First-principles data

We ran r2SCAN with HSE06 band edges on Zn in an interstitial position in rutile GeO2 (in the growth that favours it most, with chemical potentials relative to the elements of -0.7 eV for Zn) (remark: a lower state may be missing; not checked against measurements) and found that its formation energy with Fermi level at valence band top (charge +2) is -1.56 eV and its formation energy with Fermi level in mid gap is 2.19 eV. We ran B3LYP-D4/C-PCM on the first intermediate in the aqueous cleavage of the Si-O bond of Si(OH)3-OAs(OH)2 (a cluster model of arsenic-doped oxide) by water (3 further explicit waters, in pure water, associative path; at this point: adduct) and found that its Si-O distance (bond to the leaving group) is 1.742 Å. We ran DFT-r2SCAN on an O atom (bonded to 2 In and 2 Ga; 3.18 Å from the defect) at an O vacancy (charge 0; the missing O was bonded to 2 In and 1 Ga; nearest metals Ga at 1.1 Å, In at 2.0 Å, In at 3.0 Å, Zn at 3.2 Å and In at 3.6 Å) in amorphous InGaZnO4 (cooled at 270 K/ps) (remark: such values missed their lab check; a learned potential made the glass; includes a lasting rearrangement of the glass) and found that its quadrupole coupling C_Q of ¹⁷O is 3.30 MHz and its field-gradient asymmetry η is 0.57. We ran r2SCAN ΔSCF on a Ga atom (with a share of the trapped electrons; neighbours O at 1.82, 1.85 and 2.00 Å; nearest metal Ga at 2.53 Å; 1.67 Å from the defect) at an O vacancy (charge 0; the missing O was bonded to 1 In, 2 Ga and 1 Zn; nearest metals Ga at 1.6 Å, Ga at 1.7 Å, Zn at 1.8 Å, In at 2.8 Å and Ga at 3.2 Å) in amorphous In-Ga-Zn-O (In:Ga:Zn = 1:3:6) (remark: not checked against measurements; a learned potential made the glass) and found that its core-level Ga 2p binding-energy shift (relative to its element's mean in the defect-free film) is -0.12 eV. When free-standing α-Al2O3 in the corundum structure (R-3c, (11-20) slab, thickness = 6 cation layers) (indexed on a 4.8 × 4.8 × 13.0 Å cell, with 2 NH3 taken up on each face per 36 Å² cell) is calculated with r2SCAN+rVV10 (remark: not checked against measurements), the mean cation Bader charge in cation layer 1 (counted from the surface, mean of both faces) is 2.50 e, the mean cation Bader charge in cation layer 2 (counted from the surface, mean of both faces) is 2.52 e and the mean cation Bader charge in cation layer 3 (counted from the surface, mean of both faces) is 2.52 e. We ran DFT-r2SCAN on an O atom (bonded to 3 In and 1 Ga; to 3 In and 1 Zn without the defect; 3.89 Å from the defect) at an O vacancy holding one H (charge -1; as H on metal; the missing O was bonded to 1 In, 1 Ga and 2 Zn; nearest metals Zn at 2.1 Å, In at 2.3 Å, Zn at 2.3 Å, Ga at 2.5 Å and Ga at 3.4 Å) in amorphous In-Ga-Zn-O (In:Ga:Zn = 1:1:2) (remark: such values missed their lab check; a learned potential made the glass; metals trap two of the electrons, and in HSE06 such forms are almost never as stable as charge +1; includes a lasting rearrangement of the glass) and found that its quadrupole coupling C_Q of ¹⁷O is 2.47 MHz and its field-gradient asymmetry η is 0.41. When the reaction HfCpCl3 → Hf(C5H5)Cl2* + Cl* (HfCpCl3 = trichloro(cyclopentadienyl)hafnium) at a full inhibitor layer of aniline (bound by aniline → C6H6N* + ½ H2; 5.4 per nm²), less one molecule per cell, on clean copper (111) surface (1.48 nm² cell) is calculated with r2SCAN+rVV10 (remark: not checked against measurements), the transition-state energy (relative to the separated reactants) is 1.50 eV, the activation barrier (from the adsorbed state) is 2.05 eV, the shift of the transition-state energy by the inhibitor (inhibited less uninhibited surface, each at its best site) is 2.59 eV and the reaction energy (from the separated reactants to the adsorbed products) is 0.08 eV. We ran harmonic transition-state theory on rev-vdW-DF2 on the reaction Hacac* → acac* + H* on Ru/Si-terminated CsCl-type RuSi(110) (Hacac: acetylacetone (enol), acac: acetylacetonate) (remark: this method missed its lab check on barriers) and found that its log10 of the forward rate constant in s⁻¹ (200 °C) is 9.0, its log10 of the forward rate constant in s⁻¹ (300 °C) is 10.1, its log10 of the forward rate constant in s⁻¹ (400 °C) is 10.8, its log10 of the backward rate constant in s⁻¹ (300 °C, per site at unit coverages) is 7.1 and its log10 of the reaction probability per collision from the gas (300 °C) is -2.2. We ran ωB97X-D3(BJ) on gaseous AlCl2(NEt2) (name: dichloro(diethylamido)aluminium) and found that its Hirshfeld charge on the Al atom is 0.54 e, its Hirshfeld charge on each Cl atom is -0.20 e and its Hirshfeld charge on the diethylamido ligand is -0.13 e. When the aqueous cleavage of the Ga-As bond of Ga(OH)2(H2O)-AsH2 (a cluster model of GaAs) by acid hydrolysis with H3O⁺ (3 further explicit waters, etchant at 1 mol/L, hydrolysis) is calculated with r2SCAN-D4/SMD//B3LYP-D4 (remark: this method missed its lab check; includes the metal's uptake of water; the metal may hold too few waters), the Gibbs energy of the reactant complex relative to the separated reactants (25 °C) is -16.8 kJ/mol, the Gibbs energy of the first transition state relative to the separated reactants (H transfer, 25 °C) is 44.0 kJ/mol, the Gibbs energy of the intermediate relative to the separated reactants (with the bond whole and no new group other than water on the metal, 25 °C) is 7.9 kJ/mol and the Gibbs energy of the product complex relative to the separated reactants (25 °C) is -0.8 kJ/mol. When Si-terminated MnP-type PtSi(001) with a flat, clean surface (cut with its top layer 0.66 Å above the next (Pt) layer, primitive surface cell) is calculated with DFT-r2SCAN (remark: not checked against measurements), the fraction of electrons reflected into another band is 0.02. When polar orthorhombic HfO2 containing Si on 6.25% of cation sites and uncompensated V_O on 1.56% of O sites (stress-free, one quasi-random Hf30Si2O63 cell) is calculated with DFT (LDA) (remark: not checked against measurements), the calculated band gap (counting any defect levels) is 1.25 eV. When trichloro(cyclopentadienyl)hafnium adsorbed on a full inhibitor layer of bis(dimethylamino)dimethylsilane (bound by SiMe2(NMe2)2 → SiC4H12N* + C2H6N*; 1.3 per nm²) on clean tungsten (110) surface (1.48 nm² cell, gas at 10 Pa) is calculated with transition-state theory on rev-vdW-DF2//r2SCAN+rVV10 (remark: not checked against measurements; with estimated vibrations), the log10 of the equilibrium fractional coverage by the intact molecule, ignoring reactions (250 °C) is -10.2. When the ligand transfer F* + Si(CH3)4 → CH3* + SiF(CH3)3, which hands CH3 to a top Hf atom (originally bonded to 5 F and 3 O) on F-terminated m-HfO2(-111) (18.3 F nm⁻²) (1.31 nm² cell) is calculated with HSE06-D3(BJ)//r2SCAN+rVV10 (remark: r2SCAN+rVV10 missed its lab check on barriers; a higher saddle may lie on the way; other bonds change too; the starting site has a lower form; the surface is metastable, as it has a lower form), the activation barrier (from the adsorbed state) is 1.59 eV, the transition-state energy (relative to the separated reactants) is 1.10 eV and the reverse barrier (from the adsorbed products) is 0.94 eV. We ran HSE06 ΔSCF on r2SCAN+rVV10 geometries on a B atom (in B2H6; bonded to 4 H, and to Zr of the surface) of reacted B2H6 (rearranged) on hydroxylated m-ZrO2(-111) at a bridging OH coverage of 4.5 nm⁻² (coverage 0.75 per nm²) (remark: not checked against measurements; other products may be lower) and found that its core-level B 1s binding-energy shift (relative to B bonded to 4 H and B in gaseous B2H6) is -3.37 eV. When a single Ir adatom on Ir(111) with 25% of the surface-layer atoms replaced by Mo is calculated with transition-state theory on PBEsol with r2SCAN+rVV10's prefactor (remark: not checked against measurements; the added element's arrangement is assumed), the rate per path of hopping in the easiest direction (25 °C) is 0.0066 s⁻¹, the rate per path of hopping in the easiest direction (100 °C) is 5.7 s⁻¹, the rate per path of hopping in the easiest direction (250 °C) is 13000 s⁻¹ and the rate per path of hopping in the easiest direction (400 °C) is 900000 s⁻¹.